Ca2RuB10 (Pbam, no. 55), 99Ru Mössbauer spectrum by r²SCAN -> Ru IS vs. Ru metal -0.02 mm/s, quadrupole coupling eQV_zz at the Ru site -1.74 mm/s, electric field gradient V_zz at Ru -22.4 ×10²¹ V/m², ruthenium electric field gradient (EFG) asymmetry parameter 0.25
MoRu4Ga3 (I4/mmm, no. 139), 99Ru Mössbauer spectrum by r²SCAN -> Ru IS vs. Ru metal -0.47 mm/s, quadrupole coupling eQV_zz at the Ru site 0.19 mm/s, electric field gradient V_zz at Ru 2.43 ×10²¹ V/m², ruthenium electric field gradient (EFG) asymmetry parameter 0.73
HfTaRu2 (Fm-3m, no. 225), 99Ru Mössbauer spectrum by r²SCAN -> Ru IS vs. Ru metal -0.07 mm/s, quadrupole coupling eQV_zz at the Ru site 0.00 mm/s
YRuCu (Cmcm, no. 63), 99Ru Mössbauer spectrum by r²SCAN -> Ru IS vs. Ru metal 0.01 mm/s, quadrupole coupling eQV_zz at the Ru site -0.55 mm/s, electric field gradient V_zz at Ru -7.15 ×10²¹ V/m², ruthenium electric field gradient (EFG) asymmetry parameter 0.74
Y2CoRuZn (Imm2, no. 44), 99Ru Mössbauer spectrum by r²SCAN -> Ru IS vs. Ru metal 0.07 mm/s, quadrupole coupling eQV_zz at the Ru site 0.63 mm/s, electric field gradient V_zz at Ru 8.18 ×10²¹ V/m², ruthenium electric field gradient (EFG) asymmetry parameter 0.48
V15Ru (Pm-3m, no. 221), 99Ru Mössbauer spectrum by r²SCAN -> Ru IS vs. Ru metal 0.26 mm/s, quadrupole coupling eQV_zz at the Ru site 0.00 mm/s
RbCaRu2O8 (P-3m1, no. 164), 99Ru Mössbauer spectrum by r²SCAN -> Ru IS vs. Ru metal 0.61 mm/s, quadrupole coupling eQV_zz at the Ru site 0.19 mm/s, electric field gradient V_zz at Ru 2.50 ×10²¹ V/m², ruthenium electric field gradient (EFG) asymmetry parameter 0.00
ZrTi3Ru2 (P4/mmm, no. 123), 99Ru Mössbauer spectrum by r²SCAN -> Ru IS vs. Ru metal 0.04 mm/s, quadrupole coupling eQV_zz at the Ru site -0.02 mm/s
ScCo3Ru3P4 (P-6m2, no. 187), 99Ru Mössbauer spectrum by r²SCAN -> Ru IS vs. Ru metal -0.41 mm/s
HoRuSi (Pnma, no. 62), 99Ru Mössbauer spectrum by r²SCAN -> Ru IS vs. Ru metal -0.23 mm/s, quadrupole coupling eQV_zz at the Ru site 0.52 mm/s, electric field gradient V_zz at Ru 6.73 ×10²¹ V/m², ruthenium electric field gradient (EFG) asymmetry parameter 0.19
SrLaCuRuO6 (Pc, no. 7), 99Ru Mössbauer spectrum by r²SCAN -> Ru IS vs. Ru metal 0.02 mm/s, quadrupole coupling eQV_zz at the Ru site 0.33 mm/s, electric field gradient V_zz at Ru 4.30 ×10²¹ V/m², ruthenium electric field gradient (EFG) asymmetry parameter 0.15
EuRu2P2 (I4/mmm, no. 139), 99Ru Mössbauer spectrum by r²SCAN -> Ru IS vs. Ru metal -0.41 mm/s, quadrupole coupling eQV_zz at the Ru site 0.35 mm/s, electric field gradient V_zz at Ru 4.56 ×10²¹ V/m², ruthenium electric field gradient (EFG) asymmetry parameter 0.00
CoRu3 (P63/mmc, no. 194), 99Ru Mössbauer spectrum by r²SCAN -> Ru IS vs. Ru metal 0.05 mm/s
Ti2WRu (P4/mmm, no. 123), 99Ru Mössbauer spectrum by r²SCAN -> Ru IS vs. Ru metal 0.02 mm/s, quadrupole coupling eQV_zz at the Ru site -0.22 mm/s, electric field gradient V_zz at Ru -2.87 ×10²¹ V/m², ruthenium electric field gradient (EFG) asymmetry parameter 0.00
TiCoRuSi (F-43m, no. 216), 99Ru Mössbauer spectrum by r²SCAN -> Ru IS vs. Ru metal -0.18 mm/s, quadrupole coupling eQV_zz at the Ru site -0.03 mm/s, electric field gradient V_zz at Ru -0.40 ×10²¹ V/m², ruthenium electric field gradient (EFG) asymmetry parameter 0.00
La2RuCuN (P4/mmm, no. 123), 99Ru Mössbauer spectrum by r²SCAN -> Ru IS vs. Ru metal 0.00 mm/s, quadrupole coupling eQV_zz at the Ru site -1.44 mm/s, electric field gradient V_zz at Ru -18.6 ×10²¹ V/m², ruthenium electric field gradient (EFG) asymmetry parameter 0.00
SrRu2Zn2B (P4/mmm, no. 123), 99Ru Mössbauer spectrum by r²SCAN -> Ru IS vs. Ru metal -0.33 mm/s, quadrupole coupling eQV_zz at the Ru site 1.07 mm/s, electric field gradient V_zz at Ru 13.8 ×10²¹ V/m², ruthenium electric field gradient (EFG) asymmetry parameter 0.56
Y3Ru3InGa8 (Pm-3m, no. 221), 99Ru Mössbauer spectrum by r²SCAN -> Ru IS vs. Ru metal -0.44 mm/s, quadrupole coupling eQV_zz at the Ru site 0.23 mm/s, electric field gradient V_zz at Ru 3.01 ×10²¹ V/m², ruthenium electric field gradient (EFG) asymmetry parameter 0.00
UNiRuPt (Pmmm, no. 47), 99Ru Mössbauer spectrum by r²SCAN -> Ru IS vs. Ru metal -0.21 mm/s, quadrupole coupling eQV_zz at the Ru site -0.78 mm/s, electric field gradient V_zz at Ru -10.0 ×10²¹ V/m², ruthenium electric field gradient (EFG) asymmetry parameter 0.33
Mn2Ru(CN)6 (P-31m, no. 162), 99Ru Mössbauer spectrum by r²SCAN -> Ru IS vs. Ru metal 0.01 mm/s, quadrupole coupling eQV_zz at the Ru site -0.23 mm/s, electric field gradient V_zz at Ru -2.93 ×10²¹ V/m², ruthenium electric field gradient (EFG) asymmetry parameter 0.00
ScNiRuIn (Pmmm, no. 47), 99Ru Mössbauer spectrum by r²SCAN -> Ru IS vs. Ru metal -0.46 mm/s, quadrupole coupling eQV_zz at the Ru site 0.54 mm/s, electric field gradient V_zz at Ru 6.95 ×10²¹ V/m², ruthenium electric field gradient (EFG) asymmetry parameter 0.99
LiRuO4 (Cmcm, no. 63), 99Ru Mössbauer spectrum by r²SCAN -> Ru IS vs. Ru metal 0.75 mm/s, quadrupole coupling eQV_zz at the Ru site 0.09 mm/s, electric field gradient V_zz at Ru 1.15 ×10²¹ V/m², ruthenium electric field gradient (EFG) asymmetry parameter 1
CsRuOsO6 (Imma), 99Ru Mössbauer spectrum by r²SCAN -> Ru IS vs. Ru metal -0.05 mm/s, quadrupole coupling eQV_zz at the Ru site -0.32 mm/s, electric field gradient V_zz at Ru -4.17 ×10²¹ V/m², ruthenium electric field gradient (EFG) asymmetry parameter 0.34
Sr2EuCu2RuO8 (P4/mmm, no. 123), 99Ru Mössbauer spectrum by r²SCAN -> Ru IS vs. Ru metal 0.02 mm/s, quadrupole coupling eQV_zz at the Ru site -1.02 mm/s, electric field gradient V_zz at Ru -13.2 ×10²¹ V/m², ruthenium electric field gradient (EFG) asymmetry parameter 0.00